| crystal | symmetry | system | method | result | observed |
|---|---|---|---|---|---|
| LaLuS3 | Cmcm | - | r²SCAN | ρ 5.76 g/cm3; energy relative to competing phases -17 meV/atom; E_coh 5.87 eV per atom | - |
| 4H diamond (C) | - | - | r²SCAN+D3 | ρ 3.55 g/cm3; energy relative to competing phases 107 meV/atom | C (fcc): density 3.515 g/cm³ |
| 1T-LiTiS2 | P-3m1 | non-spin-polarized | r²SCAN | ρ 3.11 g/cm3; E_coh 4.67 eV per atom; N(E_F) 0.55 per eV per atom | - |
| Na2CuAs | Cmcm | - | r²SCAN+rVV10 | ρ 3.76 g/cm3; energy relative to competing phases -28 meV/atom; E_coh 2.81 eV per atom | - |